First-principles data

1. tetragonal YTaO₄ in I4₁/a, Zr atom occupying an Y lattice site, optimal growth conditions for forming the defect: r²SCAN with HSE06 band edges formation energy E_f of the defect with charge +1 for a Fermi level at the top of the valence band -3.85 eV, formation energy E_f of the defect with charge 0 for a Fermi level at the top of the valence band 1.35 eV, formation energy E_f of the defect with charge -2 for a Fermi level at the top of the valence band 12.37 eV, formation energy E_f of the defect with charge -3 for a Fermi level at the top of the valence band 17.40 eV
2. Zr₄N₃ (100) surface in C2/m, top layer a half-occupied layer of N, then 2 Zr: r²SCAN γ_surf 2.46 J/m2
3. 3R-MoSe₂, neutral Se vacancy, Wyckoff 3a, (x, y, z) = (0, 0, 0.25), Se-rich chemical potentials: r²SCAN+rVV10 unrelaxed defect formation energy 3.25 eV, change in total magnetic moment 0.0 Bohr magnetons
4. Ta5Te2 in I4/mmm, (001) surface, ending in Te over Ta: r²SCAN+rVV10 Te surface-atom displacement along the outward normal, referenced to the slab center 0.00 Å
5. Al₂O₃ in C2/m, migration of the Be interstitial, θ-phase, q=+2: HSE Em along [0 1 0] 0.80 eV
6. Y3IrCu2Al3 in P-62m, (10-10) surface, ending in Y over Cu: r²SCAN Y surface-atom displacement along the outward normal, referenced to the slab center -0.12 Å
7. MgGa₂F₆ (111̄) surface in C2/c, top layer F (out of MgF), then Mg (out of MgF) and 3 F, from the bulk band edges: r²SCAN EA 3.56 eV
8. NiSnTeO₆ (0001) surface in P3̄1c, top layer a half-occupied layer of Sn, then 3 O, from the bulk band edges: r²SCAN+U VBM depth below vacuum 7.22 eV